crystal, symmetry, theory, cell volume per atom [Å3/atom]
HfRuCoAl, F-43m, MACE-MPA-0 (machine-learned potential), 14.6